DFT results

Task: estimate the PBEsol result for a (11-20)-oriented Ge2 Hf1 O6 Ti1 surface [R3m] (8.4 Å film).
Answer: ionization energy 4.33 eV

Q: What does r2SCAN give for a (11-20)-oriented As1 O6 Pb1 V1 surface [P312] (5.0 Å film)?
A: The ionization energy is 8.06 eV.

Q: What does LDA give for a (010)-oriented As1 Ca1 Zn1 surface [C2/m] (4.2 Å film)?
A: The ionization energy is 3.28 eV.

Q: What does LDA give for the (100) surface of In4AlP5 [I-4m2] (8.2 Å film)?
A: The ionization energy is 5.29 eV.

Q: What does rev-vdW-DF2 give for a sheet of HfZrTi2Se8?
A: The ionization energy is 5.49 eV.

Task: estimate the r2SCAN result for a (010)-oriented Br3 Cl1 Pd1 Tl2 surface [Amm2] (10.1 Å film).
Answer: ionization energy 5.45 eV

Q: What does HISS give for the (010) surface of Sc2BiSbO8 [Cmmm] (10.4 Å film)?
A: The ionization energy is 9.19 eV.

Q: What does optB88-vdW give for the (11-20) surface of CsAuF6 [R-3] (4.0 Å film)?
A: The ionization energy is 8.71 eV.

Task: estimate the v2-sregTM result for a (001) film of Y2O3 (about 13 Å thick, with Gd for the outermost Y).
Answer: ionization energy 3.91 eV

Q: What does MS-PBEl give for a (11-20)-oriented Ge4 Se2 Sn1 Te3 surface [R3m] (6.2 Å film) (remark: doubtful: the cell's symmetry or starting geometry may have kept it from a lower structure)?
A: The ionization energy is 4.89 eV.

Q: What does r2SCAN+D3(BJ)-ATM give for an atomically thin sheet of ordered SnS<sub>1.5</sub>Se<sub>0.5</sub>?
A: The ionization energy is 6.81 eV.

Q: What does HSE06+D3 give for an atomically thin sheet of Se2 Te1 [C2/m] (1 layer)?
A: The ionization energy is 5.71 eV.

Q: What does HSE06 give for a (100)-oriented Ca1 I4 Tl2 surface [C2/m] (19.6 Å film) (remark: doubtful: the cells may differ in a second way, such as a distortion that only some of them made, so their differences needn't come from the stated change)?
A: The ionization energy is 6.35 eV.

Task: estimate the HSE12s result for a (11-20)-oriented Cd1 S1 surface [R3m] (10.3 Å film).
Answer: ionization energy 6.70 eV
In the lab, Cd1 S1 (phase not stated) shows an ionisation energy of 7.26 eV (photothreshold).

Task: estimate the r2SCAN+D3(BJ) result for a (001)-oriented Cu3 Nb2 O8 surface [P-1] (11.5 Å film) (remark: not the ground state).
Answer: ionization energy 7.55 eV

Task: estimate the HSE06 result for a (100)-oriented ordered Si<sub>0.5</sub>Sn<sub>0.5</sub> surface [C2] (13.2 Å film, hydrogen-capped).
Answer: ionization energy 4.95 eV

Task: estimate the r2SCAN result for the (010) surface of InBiS2 [P21/m] (11.1 Å film).
Answer: ionization energy 5.29 eV

Task: estimate the r2SCAN result for a (010)-oriented ordered Na<sub>0.8</sub>Li<sub>0.2</sub>I surface [Immm] (12.7 Å film).
Answer: ionization energy 6.24 eV

Q: What does HSEsol give for a (11-20)-oriented Mg1 S1 Se2 Zn2 surface [P3m1] (6.0 Å film)?
A: The ionization energy is 6.51 eV.

Q: What does r2SCAN give for the point defect Cd<sub>Hg</sub> in a sheet of Hg1 I2 (1 in 8)?
A: The ionization energy is 6.74 eV.

Task: estimate the LDA result for the (010) surface of CsNa2H3 [Immm] (9.5 Å film).
Answer: ionization energy 4.02 eV

Task: estimate the LDA result for a (110)-oriented Pb1 Sr3 Te4 surface [P4/mmm] (6.6 Å film).
Answer: ionization energy 4.87 eV

Q: What does HISS give for a (100)-oriented Fr1 H5 Rb4 surface [Immm] (4.2 Å film)?
A: The ionization energy is 4.11 eV.

Task: estimate the r2SCAN result for a (010) film of KLi2Sb (about 14 Å thick (on the ordered crystal's own axes), with Na for the outermost Li).
Answer: ionization energy 2.01 eV